Simulation summary

compound, space group, theory, remark, ΔE_mix vs. I-42d LiGaTe2 and I-42d LiInTe2 [meV atom⁻¹]
tetragonal GaInLi2Te4, No. 82, PBEsol+D3(BJ), doubtful: it includes the strain energy of another functional's geometry, 1.132